Calculated properties

[r2SCAN+U] monoclinic iron fluorosulfate in C2/c: net magnetization = 0.00 μ_B/atom
[GGA-PBEsol] tetragonal Nb5Sb4 in I4/m: net magnetization = 0.00 μ_B/atom
[r2SCAN+U] monoclinic CrP2O6 in C2/c: net magnetization = 0.00 μ_B/atom
[HSE] rhombohedral BaGa2Sb2O7 in R32: net magnetization = 0.00 μ_B/atom
[r²SCAN] cubic Zn4OTe3 in P-43m: net magnetization = 0.00 μ_B/atom
[r²SCAN] tetragonal Cd3BeTe4 in I-42m: net magnetization = 0.00 μ_B/atom
[r2SCAN+U] Fe2O(PO4) in Pnma: net magnetization = 0.00 μ_B/atom
[r²SCAN] cubic MgMo2O4 in Fd-3m: net magnetization = 0.00 μ_B/atom
[r²SCAN] tetragonal Pt6ZnIn in P4/mmm: net magnetization = 0.00 μ_B/atom
[r²SCAN] monoclinic Cu2CdGeTeS3 in Cm: net magnetization = 0.00 μ_B/atom
[r2SCANh] rhombohedral sodium gallate in R-3m: net magnetization = 0.00 μ_B/atom
[r²SCAN] orthorhombic DyNiGa4 in Cmcm (remark: 4f moments left out): net magnetization = 0.00 μ_B/atom
[r²SCAN] hexagonal HfZnGa in P-6m2: net magnetization = 0.00 μ_B/atom
[revTPSS] tetragonal CoIn3 in P4_2/mnm: net magnetization = 0.00 μ_B/atom
[r2SCAN+U] orthorhombic erbium manganite in Pnma (remark: 4f moments left out): net magnetization = 0.80 μ_B/atom
[HSE06+D3] orthorhombic antimony telluride in Pnma: net magnetization = 0.00 μ_B/atom
[r2SCANh] tetragonal BeSiP2 in I-42d: net magnetization = 0.00 μ_B/atom
[r2SCAN+rVV10] tetragonal yttrium oxyselenide in I4/mmm: net magnetization = 0.00 μ_B/atom
[r²SCAN] hexagonal Ta3AlB8 in P6/mmm: net magnetization = 0.00 μ_B/atom
[GGA-PBEsol] orthorhombic Sr3Al2Si2 in Immm: net magnetization = 0.00 μ_B/atom
[r²SCAN] hexagonal Mg2TaAlB8 in P6/mmm: net magnetization = 0.00 μ_B/atom
[r2SCAN+rVV10] tetragonal ordered Mg0.5Hg0.25Zn0.25S in I-42m: net magnetization = 0.00 μ_B/atom
[r²SCAN] Sn2Te3 in R-3m: net magnetization = 0.00 μ_B/atom
[r²SCAN] rhombohedral ScZr3N4 in R-3m: net magnetization = 0.00 μ_B/atom
[r²SCAN] tetragonal CaPd5Si in P4/mmm: net magnetization = 0.00 μ_B/atom
[r2SCANh] monoclinic sodium trititanate in P2_1/m: net magnetization = 0.00 μ_B/atom
[rev-vdW-DF2] trigonal SnB2O3F2 in P31m: net magnetization = 0.00 μ_B/atom
[r2SCAN+rVV10] cubic Na3TeF in Pm-3m: net magnetization = 0.00 μ_B/atom
[GGA-PBEsol] tetragonal LaCoSb2 in P4/nmm (remark: the magnetic order is undecided): net magnetization = 0.00 μ_B/atom
[r²SCAN] CrVO4-type indium vanadate: net magnetization = 0.00 μ_B/atom
[r2SCAN+U] tetragonal WMo2O6 in P4_2/mnm: net magnetization = 0.00 μ_B/atom
[r2SCAN+rVV10] trigonal CsBiMnCl6 in P312 (remark: the magnetic order is undecided): net magnetization = 0.56 μ_B/atom